crystal  space group  method  volume [Å3/atom]
Ti$_2$ZrO  Cmmm, orthorhombic  OFR2  14.6
Cd$_3$S$_2$Se  P31m, trigonal  r²SCAN  26.5